Computed values

Sr2Pd3AuGa4 in P-4m2, substitutional In on the Ga site (In(Ga)) (site 1 of 3), 1 in 16; DFT-PBEsol; N(E) within ~0.4 eV of E_F 0.503 states/eV per atom
Ta4Cr3C7 in R3, substitutional vanadium on the Ta site (site 1 of 2), 1 in 8; r2SCAN+rVV10; N(E) within ~0.4 eV of E_F 0.317 states/eV per atom; spin polarisation in the vicinity of the Fermi level 13.18 %; net magnetic moment of the simulation cell (spin only) 13.72 Bohr magnetons; highest spin moment of any atom 2.316 Bohr magnetons
LaPdIn4 in P21/m; r2SCAN+D3(BJ); N(E) within ~0.4 eV of E_F 0.338 states/eV per atom
Au6GeBi2 in P-3; BLYP; N(E) within ~0.4 eV of E_F 0.318 states/eV per atom
RuIr3 in C2/m, Ni substituting for Ir (site 3 of 3), 1 in 24; DFT (LDA); N(E) within ~0.4 eV of E_F 0.952 states/eV per atom
MnFePd3Ni3 in Pmmm; DFT-r2SCAN; N(E) within ~0.4 eV of E_F 0.531 states/eV per atom; spin polarisation in the vicinity of the Fermi level -45.51 %; highest spin moment of any atom 3.977 Bohr magnetons
Ni5Al3 in Cmmm, Pd substituting for Ni (next to 6 Al and 6 Ni), 1 in 20; SG4; N(E) within ~0.4 eV of E_F 0.452 states/eV per atom
Sr4Au5Ge3 in Cm, substitutional In on the Au site (In(Au)) (site 4 of 5), 1 in 15; DFT-r2SCAN; N(E) within ~0.4 eV of E_F 0.320 states/eV per atom
IrZnIn2 in P63/mmc, neutral In-site vacancy (V(In)), 32-atom cell; r2SCAN+SOC; N(E) within ~0.4 eV of E_F 0.314 states/eV per atom
FePt4PdP in P4/mmm, neutral Pd vacancy, 28-atom cell; DFT-PBEsol (remark: not the ground state); N(E) within ~0.4 eV of E_F 0.656 states/eV per atom; spin polarisation in the vicinity of the Fermi level -50.04 %; net magnetic moment of the simulation cell (spin only) 17.54 Bohr magnetons; highest spin moment of any atom 3.370 Bohr magnetons
Ti5V7 in P-3m1, substitutional Zr on the Ti site (Zr(Ti)) (next to 6 V), 1 in 15; DFT-PBEsol; N(E) within ~0.4 eV of E_F 1.742 states/eV per atom
Au2Cu3Zn3 in Pmmm; r2SCAN+SOC; N(E) within ~0.4 eV of E_F 0.272 states/eV per atom